DFT results

| Formula | Space group | Functional | Volume [Å^3/atom] |
|---|---|---|---|
| Li2Ta2SeS3 | P3m1 | PET-OMat-S (machine-learned potential) | 16.4 |
| In3Ga2P2Sb3 | R3m | SOGGA | 28.2 |